First-principles data

Hf2Ba3SbO9 [P3m1]
functional: HSE06
calculated Eg (direct): 3.33 eV

Nd5Li16S4Cl23 [F-43m]
functional: HSE06
remark: 4f levels left out
calculated Eg (direct): 4.53 eV

rock-salt sodium fluoride [Fm-3m]
functional: HSE06
calculated Eg (direct): 8.64 eV
expt.: band gap = 11.5 eV

elpasolite ErNaRb2F6
functional: HSE06
remark: 4f levels left out
calculated Eg (direct): 8.89 eV

cesium tin tribromide [Cmc2_1]
functional: HSE06
calculated Eg (direct): 4.06 eV

NbRbB2O6 [Pmn2_1]
functional: HSE06
calculated Eg (direct): 5.08 eV

stannous sulfate [C2/c]
functional: HSE06
calculated Eg (direct): 4.85 eV

ScZn2NaO4 [R-3m]
functional: HSE06
calculated Eg (direct): 3.75 eV
density ρ: 4.61 g/cm3
energy relative to competing phases: 16 meV atom⁻¹